DFT results

compound	theory	E − E_initial [eV]
SiO2: α-quartz with 1 C, 2 O and 1 H added, and 1 Si removed, in charge state +1, structure f95644	PBEsol	-1.16